DFT results

Q: What does PET-OMAD-S (machine-learned potential) give for Si1 Sn7 [R3m] ((112̄0) plane strained biaxially by -0.75%)?
A: The lowest optical phonon at the zone centre (negative if imaginary) is 24.30 cm⁻¹.

Task: estimate the OFR2 result for Ba3 O9 Pb1 Ta2 [P3̄m1].
Answer: volume 15.7 Å³/atom

Task: estimate the PBEsol result for Nb1 S4 Tl3 [I4̄3m].
Answer: static permittivity 19.9

Task: estimate the rVV10 result for Sn1 Te6 Ti1 [Pm].
Answer: energy of formation -0.20 eV/atom